Simulation summary

* (010)-oriented Cu2HgGeSTe3 surface (Cm), 4.2 Å thick layer: PBEsol calculated minimum direct energy gap 1.111 eV
* CuCr2O4 (I41/amd), Ag substituting for Cu, 1 in 4: PBEsol DOS within ~0.4 eV of EF 0.520 states/eV per atom, spin polarization around the Fermi energy 98.11 %, net spin magnetisation per cell 20 μ_B, maximum spin magnetic moment on a single atom 2.294 μ_B
* TiVO4 (P2_1/m): PBEsol B0 70 GPa
* FeNiTi2O6 (R3): r2SCAN ΔHf -2.54 eV per atom
* Hf5Ru4In (P4/mmm): r2SCAN average volume per atom 17.9 A^3/atom
* Ir4ZnSn7 (Amm2), intermediate defect pair: PET-MAD-S 1.6 (machine-learned potential) pair interaction energy (negative = attractive) -0.034 eV
* InMnI3 (C2/m), (110) surface, 8.5 Å film: optB88-vdW (remark: not the ground state) maximum spin magnetic moment on a single atom 4.385 μ_B
* WPt9In2 (P4/mmm), substitutional Co impurity at the Pt site (site 3 of 4), 1 out of 18: r2SCAN+rVV10 (remark: doubtful) net spin magnetisation per cell 1.575 μ_B
* (0001)-oriented Pt3Sn surface (P6_3/mmc), 6.9 Å thick layer: vdW-DF2 (remark: doubtful: it includes the strain energy of another functional's geometry) E_surf 0.54 J/m^2
* Au2Cu13 (P-1): r2SCAN DOS within ~0.4 eV of EF 0.274 states/eV per atom
* In3Ga3As2Sb4 (Cm), Si substituting for Ga (site 2 of 3), 11.1% Si: optPBE-vdW calculated energy separation between the highest filled and lowest empty states 0.000 eV
* Mg2Zn4S5Te (Cm): PBEsol directionally averaged hole effective mass (harmonic mean) 0.366 m0
* Pt2NiPd5Ge4Si4 (I4mm): PET-OMat-S (machine-learned potential) ΔHf -0.43 eV per atom
* Cd3Hg5Be2S2Te8 (Pm): PBEsol mixing energy relative to Cd4BeSTe4 and Hg4BeSTe4 in the R3m structure -2.017 meV atom⁻¹
* SnGe6Se3S2Te2 (Imm2): HSE06 (remark: doubtful: it includes the strain energy of another functional's geometry) mixing energy relative to SnGe6Se5Te2 and SnGe6S5Te2 in the Imm2 structure 1.734 meV atom⁻¹
* Ba4N4ClF (C2): r2SCAN average volume per atom 22.2 A^3/atom